GGA-PBE predicts that Pb3Si (space group P63mc) has a B0 of 30 GPa. GGA-PBE gives cubic perovskite RuBaO3 (space group Pm-3m) a near-Fermi-level density of states (DOS, window half-width ≈ 0.4 eV) of 0.533 states/eV per atom, a spin polarization near EF of -4.90 % and a largest single-site spin moment (m_max) of 1.089 μ_B. MACE-MPA-0+D3(BJ) (machine-learned potential) gives Li3TaNb2O9 (space group Cm) a min. optical phonon freq. at Γ (imag. as negative) of 26.61 cm-1. GGA-PBEsol gives Re2O4Cl5 (space group P1) a net magnetization of 0.1 Bohr magnetons per atom. GGA-PBEsol predicts that L12 Ni3Pt (space group Pm-3m) (at p = 2 GPa) has a near-Fermi-level density of states (DOS, window half-width ≈ 0.2 eV) of 1.636 states/eV per atom, an average band velocity magnitude at EF of 2.544 10⁵ m/s, a spin polarization near EF of -66.46 % and a largest single-site spin moment (m_max) of 0.755 μ_B. optB88-vdW predicts that Ga2AlSb3 (space group I-4m2) has an atomic volume of 31 Å^3/atom. GGA-PBE predicts that α-Fe has a near-Fermi-level density of states (DOS, window half-width ≈ 0.2 eV) of 0.962 states/eV per atom, an average band velocity magnitude at EF of 3.962 10⁵ m/s, a spin polarization near EF of 47.85 %, a polycrystalline shear modulus in the Voigt-Reuss-Hill approximation of 86.91 GPa, an E_Hill of 226.8 GPa and an elastic stiffness c11 of 279.1 GPa. In experiments on it, the shear modulus is 80.26 GPa (298 K), the Young's modulus is 210 GPa (99% Fe) and the C11 is 234 GPa (single crystal, 300 K). rev-vdW-DF2 gives CdCl2-type NiI2 a net magnetization of 0.0 Bohr magnetons per atom. GGA-PBEsol gives HfTiPb2O6 (space group I4mm) (remark: without LO-TO splitting) an ω_max(Γ) of 813 cm-1. GGA-PBE gives MnTlCs2F6 (space group Fm-3m) an E_form of -2.5 eV/atom. PW91 gives GaCu2Ag (space group F-43m) a near-Fermi-level density of states (DOS, window half-width ≈ 0.2 eV) of 0.268 states/eV per atom and an average band velocity magnitude at EF of 12.08 10⁵ m/s. MACE-MPA-0 (machine-learned potential) predicts that PdNi3 (space group P-6m2) has an atomic volume of 12 Å^3/atom.